{"compound": "orthorhombic CuSnAl", "space_group": "#69", "method": "PET-MAD-S 1.6 (machine-learned potential)", "lowest q = 0 optical phonon frequency ν_opt (minus sign if imaginary) [cm^-1]": 76.59}
{"compound": "tetragonal GeGa₂S₄", "space_group": "#119", "method": "GGA-PBE", "density ρ [g cm⁻³]": 4.162, "average distance from each atom to its closest neighbor [angstrom]": 2.399, "unit-cell parameter a [angstrom]": 5.240, "c-axis lattice parameter [angstrom]": 9.890, "mean bond length between the Ga site and its 6 nearest neighbours [angstrom]": 2.539}
{"compound": "Ga3P2As", "space_group": "Cc", "method": "GGA-PBEsol", "density ρ [g cm⁻³]": 4.584, "average distance from each atom to its closest neighbor [angstrom]": 2.367, "unit-cell parameter a [angstrom]": 6.746, "b [angstrom]": 11.69, "c-axis lattice parameter [angstrom]": 6.745, "lattice angle β of the conventional cell [°]": 109.4}
{"compound": "hcp Ag", "space_group": "P63/mmc", "system": "+2.4% biaxial strain in the (10-10) plane", "method": "SCC-DFTB (tight binding)", "DOS within ~0.2 eV of EF [states/eV per atom]": 0.351, "mean Fermi velocity ⟨vF⟩ [10⁵ m/s]": 11.41, "strain energy per atom [meV/atom]": 5.868, "half-trace of the in-plane stress tensor (compression negative) [GPa]": 1.511}